Simulation summary

Within HISS, Sc2Te3 (010) in Immm (14.4 Å film) is found to have an ionization potential (IP) of 5.54 eV.
Within DFT (PBEsol), ordered AlP0.8Sb0.2 (100) in I-4 (8.8 Å film) is found to have an ionization potential (IP) of 4.78 eV.
PbS (11-20) in P6_3/mmc (12.2 Å film) was studied in DFT-LDA, where its ionization potential (IP) equals 4.45 eV. Measurements on PbS (Fm-3m) find an ionisation energy of 5 eV (photoemission threshold).
Within rMS-RPBEl, a sheet of In2TeSe in P-3m1 (1 layer) (remark: doubtful) is found to have an ionization potential (IP) of 5.30 eV.